| Crystal | Symmetry | Theory | L* value | Color coordinate a* | CIELAB b* (+ yellow, − blue) | Chroma (C*_ab) |
|---|---|---|---|---|---|---|
| Sc5Pd4Ga | P4/mmm | r2SCAN meta-GGA | 72 | 5 | 17 | 17 |